LiCa2La3Co3Cu3 [C2, #5]; DFT-PBEsol; density of states within about 0.4 eV of the Fermi level: 0.690 states/eV per atom; shear modulus (Hill average): 19.99 GPa; Young's modulus (Hill average): 52.61 GPa; highest zone-centre vibration of the computed cell: 313.2 cm⁻¹; energy of mixing from CaLaCoCu and LiLaCoCu in the Amm2 structure: 12.75 meV/atom; Poisson's ratio (Hill average): 0.316
TaNbGe [Fmmm, #69], +2% uniaxial strain along [001]; DFT-PBEsol; calculated band gap: 0.00 eV